Simulation summary

| crystal | symmetry | theory | remark | average sound velocity v_m [km s⁻¹] | highest acoustic velocity v_max over all propagation directions [km s⁻¹] | minimum acoustic velocity v_min over all propagation directions [km s⁻¹] | polycrystalline acoustic impedance [MRayl] | amorphous limit of the lattice thermal conductivity at room temperature from the Cahill model [W m⁻¹ K⁻¹] |
|---|---|---|---|---|---|---|---|---|
| GdCoIr2B2 | Cmmm, No. 65 | r²SCAN | metallic, and in good metals electrons carry most of the heat | 3.57 | 5.84 | 2.88 | 77.0 | 1.08 |
| Li2MgGeO4 | Pc | r²SCAN | - | 4.12 | 7.00 | 3.54 | 22.2 | 1.29 |
| Rb2PbCl6 | Fm-3m | r²SCAN+rVV10 | - | 1.72 | 3.01 | 1.26 | 10.7 | 0.34 |
| BaCdSnTe4 | I-4, No. 82 | r²SCAN | - | 1.58 | 2.69 | 1.26 | 13.4 | 0.26 |
| Li4EuSb2 | R-3m, No. 166 | r²SCAN+rVV10 | metallic, and in good metals electrons carry most of the heat | 2.78 | 4.34 | 2.20 | 18.0 | 0.61 |
| SiNH | Iba2, No. 45 | r²SCAN | - | 2.37 | 10.80 | 1.61 | 10.5 | 1.16 |
| KBaGaTe5 | I4/mcm | r²SCAN+rVV10 | - | 1.90 | 3.48 | 1.49 | 16.4 | 0.34 |
| CaLu2O4 | Fd-3m, No. 227 | r²SCAN | - | 2.98 | 5.54 | 2.18 | 37.8 | 0.87 |
| FrCsSe2 | Imm2, No. 44 | r²SCAN | - | 0.89 | 2.22 | 0.59 | 8.0 | 0.14 |
| elpasolite Rb2NaAlF6 | Fm-3m | r²SCAN | - | 3.06 | 4.87 | 2.60 | 18.8 | 0.89 |
| CaZrCoSi | P4/nmm, No. 129 | r²SCAN | metallic, and in good metals electrons carry most of the heat | 3.23 | 5.80 | 2.54 | 20.0 | 0.71 |
| YAlWO6 | P312, No. 149 | r²SCAN | - | 3.96 | 7.50 | 2.99 | 41.5 | 1.22 |
| cubic Ca2Sn | - | r²SCAN | - | 3.03 | 4.76 | 2.60 | 14.0 | 0.49 |
| Li2AuBi | F-43m, No. 216 | GGA-PBEsol | metallic, and in good metals electrons carry most of the heat | 1.35 | 3.28 | 0.67 | 26.5 | 0.41 |
| Tl2CdSnSe4 | I-42m, No. 121 | r²SCAN+rVV10 | - | 1.61 | 3.31 | 1.33 | 19.2 | 0.33 |
| RhPd2H5 | I-4m2, No. 119 | r²SCAN | metallic, and in good metals electrons carry most of the heat | 2.18 | 5.05 | 1.80 | 43.2 | 1.09 |
| Ra2AcBiO6 | C2/m, No. 12 | r²SCAN | - | 2.25 | 4.62 | 1.32 | 37.4 | 0.62 |